DFT results

Crystal & Space group & Case & Theory & Result \\
\hline
tetragonal MnPd4 & I4/m & (121) slab & r2SCAN & meta-GGA (r2SCAN) adsorption energy for *H -0.59 eV; meta-GGA (r2SCAN) adsorption energy for *O 0.77 eV; difference in adsorption energies (H minus O) at the r²SCAN level -1.36 eV \\
tetragonal Ga4GeSb2Te & I-42m & (102) slab & the study of adsorption in HSE06 (starting from r2SCAN+rVV10's structures) & E_ads of CO (HSE06) -0.21 eV \\